DFT results

1. lone Zr adatom on a suspended 1H-MoS2 sheet, one layer thick, where the three S columns around one ring are vacant, transition-state structure for through-plane migration across the sheet: r²SCAN+rVV10 E_def(sheet) 2.24 eV
2. isolated neutral Li–Cd atom pair, zero of energy at infinitely separated atoms, lowest electronic state obtained: scalar-relativistic Hartree-Fock (remark: not checked against measurements) E_int at R = 2.4 Å 0.503 eV, E_int at R = 2.6 Å 0.259 eV
3. reaction SiF4 + NH3 → HF + SiF3(NH2) in aqueous solution, solutes in molecular (undissociated) form, 1 M in pure water, implicit solvation only: r²SCAN-D4/SMD//B3LYP-D4 (remark: checked against only a few measurements; the continuum hydrates HF too weakly) reaction Gibbs energy Δ_rG at 25 °C 49.4 kJ/mol
4. clean Ru(0001), bis(2,4-dimethylpentadienyl)ruthenium adsorbed on a full inhibitor layer of (dimethylamino)trimethylsilane (bound by SiMe3(NMe2) → SiC5H14N* + ½ H2; 1.9 per nm²), less one molecule per cell,, supercell area 1.57 nm², p_gas = 10 Pa: transition-state theory on optB88-vdW//r²SCAN+rVV10 (remark: not checked against measurements; the inhibitors move aside, over an unknown barrier; with estimated vibrations) log10 of the equilibrium fractional coverage by the intact molecule at 250 °C, ignoring reactions 0.0
5. reaction Al(acac)(CH3)* → Al(CH3)* + acac* on Cu(111), acac: acetylacetonate: harmonic transition-state theory on rev-vdW-DF2 (remark: this method missed its lab check on barriers) log10 of the forward rate coefficient in s⁻¹ at 200 °C -7.4, log10 of the forward rate coefficient in s⁻¹ at 300 °C -3.7, log10 of the forward rate coefficient in s⁻¹ at 400 °C -1.2, log10 of the backward rate constant in site⁻¹ s⁻¹ at 300 °C and unit coverages 12.1
6. gaseous MoCl5, 10 Pa in 100 Pa of N2: r²SCAN-D4//PBE0-D3(BJ) (remark: not checked against measurements; a ground state's spin is unsure) log10 of the fraction of formula units in monomeric form at equilibrium at 100 °C 0.0, log10 of the fraction of formula units in monomeric form at equilibrium at 200 °C 0.0, log10 of the fraction of formula units in monomeric form at equilibrium at 300 °C 0.0, log10 of the fraction of formula units in monomeric form at equilibrium at 400 °C 0.0
7. gas-phase dissociation LaEtCl2 → LaEtCl + Cl: CCSD(T)//ωB97X-D3(BJ) (remark: not checked against measurements) BDE at 0 K 5.32 eV
8. pristine W(110) compared to a-SiO2 with a surface OH density of 4.1 per nm², initial uptake of trimethylaluminium after the inhibitor (dimethylamino)trimethylsilane (100 Pa; a full layer wherever it stays), gas-phase precursor at a pressure of 10 Pa: transition-state theory on optB88-vdW//r²SCAN+rVV10 (no better than guessing on published processes) (remark: r2SCAN+rVV10 missed its lab check on sticking probabilities; first steps on ideal surfaces, not a film's selectivity; one patch of a glass that a learned potential made; the limits are for a further step that takes 1 s or no time; the slab has a lower form; this approach missed its lab check on selectivity; uptake on SiO2 is rough; uptake on W(110) is rough) lower estimate of log10 of the relative uptake rate, W(110) vs. SiO2, at T = 150 °C 12.4, lower estimate of log10 of the relative uptake rate, W(110) vs. SiO2, at T = 250 °C 10.8, upper bound of log_10(r_W(110)/r_SiO2), r = uptake rate, at 150 °C 14.0, upper bound of log_10(r_W(110)/r_SiO2), r = uptake rate, at 250 °C 12.8